First-principles data

| compound | space group | case | functional | remark | result |
|---|---|---|---|---|---|
| BaPdS | P213 | (100) surface | PBEsol | - | surface energy per unit area 0.6 J m-2 |
| SnSb2 | Cmmm | - | G0W0@r²SCAN | - | G0W0 electron lifetime at 2 eV 9.3 fs; G0W0 electron inelastic mean free path at 2 eV 13.5 nm; G0W0 electron inelastic mean free path at 5 eV 3.3 nm; G0W0 hole lifetime at 2 eV 7.7 fs; hole IMFP at 2 eV (G0W0) 8.6 nm |
| orthorhombic Pd2Ba2CsSi15 | Imma | - | r²SCAN, with independent particles | - | film extinction coefficient at 365 nm 2.61; thin-film refractive index (n) at λ = 365 nm 3.49 |
| DyFeB4 | Pbam | - | r2SCAN | 4f moments left out; the magnetic order is undecided | largest atomic magnetic moment 1.59 μB; volume magnetization μ_0M 0.00 T; absolute DOS spin polarization at E_F 0.00 %; energy gain of the FM state over the most stable alternative spin configuration 0.0 meV per magnetic atom |
| kagome FeSn | P6/mmm | (20-21) surface | r2SCAN | - | surface energy per unit area 1.1 J m-2 |
| hexagonal Nb3YS6 | P6322 | - | r²SCAN+rVV10 | - | bulk modulus B 93 GPa |
| triclinic In6Cu3TlSiTe13 | P1 | - | r²SCAN+rVV10 | - | heat of formation -0.3 eV/atom |
| trigonal NbTaNa2O4 | P-3m1 | temperature: 300 | r2SCAN | - | maximum directional lattice thermal conductivity at 300 K from the Boltzmann transport equation with r2SCAN 46.26 W/mK; isotropic average of the lattice thermal conductivity tensor at 300 K without isotopic disorder (phonon Boltzmann equation, r2SCAN meta-GGA) 32.05 W/mK; four-phonon scattering fraction for heat-carrying modes at 300 K from the Boltzmann transport equation with r2SCAN 4.0 %; Λ_50 at 300 K (phonon BTE, r2SCAN) 54.8 nm; κ_ph,a (300 K, r2SCAN BTE) 46.26 W/mK; BTE-calculated b-direction phonon thermal conductivity κ_ph at 300 K in r2SCAN 46.26 W/mK |
| ZnBe4Te5 | R3m | temperature: 300 | HSE06 | - | lattice thermal conductivity (LTC) along the highest-LTC direction, HSE06-BTE, 300 K 32.53 W/mK; direction-averaged LTC in the isotopically pure limit at 300 K (phonon BTE at the HSE06 level) 33.51 W/mK; relative weight of the four-phonon channel in the scattering of phonons that carry heat, from HSE06-based Boltzmann transport at 300 K 9.7 %; phonon mean free path at 50% cumulative lattice thermal conductivity at 300 K (BTE, HSE06) 107.9 nm; aa component of the lattice thermal conductivity tensor at 300 K (phonon Boltzmann equation, DFT-HSE06) 32.53 W/mK; phononic thermal conductivity κ_ph parallel to the crystallographic b axis at 300 K from the BTE at the HSE06 level 32.53 W/mK |
| Bi2MnTiO6 | P1 | - | r²SCAN+U | - | cell volume per atom 14 Å3/atom |
| trigonal SnPrKSe3 | P3m1 | - | at 0 K, r²SCAN+rVV10 | - | largest clamped electro-optic coefficient 9.66 pm/V; largest n³r at constant strain 171.2 pm/V; best-direction ratio of clamped n³r to the dielectric constant along the field 9.61 pm/V |
| CaIrSi | P4/nmm | - | r2SCAN | - | crystal density 7.33 g/cc; decomposition energy (negative if stable) 34 meV/atom; cohesive energy per atom 5.50 eV/atom; density of states at the Fermi level 0.47 per eV per atom |